First-principles data

When Ca₃NbO₅ in P2₁/c, #14 is calculated with HSE06, the calculated least direct gap is 2.18 eV and the density is 4.13 g/cm³.
When Mn₄O₁₀Si in P4₂/m, #84 is calculated with r2SCAN+U, the calculated least direct gap is 1.07 eV.